Task: estimate the DFT-r2SCAN result for hydrogen interstitial close to the amorphous ZrO₂/amorphous Al₂O₃ interface (0.6 Å into the amorphous Al2O3 from interface 1, bonded to 1 O at charge +1, bonded to 2 Zr at charge -1) (remark: one site in one model; a metastable level in HSE06; the same calculation in HSE06 missed its lab check).
Answer: 0/-1 trap level above the valence band edge of amorphous ZrO₂ 1.48 eV

Q: What does DFT-HSE06 give for hydrogen interstitial close to the amorphous ZrO₂/amorphous SiO₂ interface (1.3 Å into the amorphous SiO2 from interface 1, bonded to 1 O at charge +1, bonded to 1 Si at charge -1) (remark: one site in one model; its depth differs with its charge; this method missed its lab check)?
A: The +1/-1 trap level above the valence band edge of amorphous ZrO₂ is 3.74 eV, the E_c − E(+1/-1), amorphous ZrO₂ is 1.32 eV, the +1/-1 trap level above the valence band edge of amorphous SiO₂ is 4.51 eV and the E_c − E(+1/-1), amorphous SiO₂ is 2.96 eV.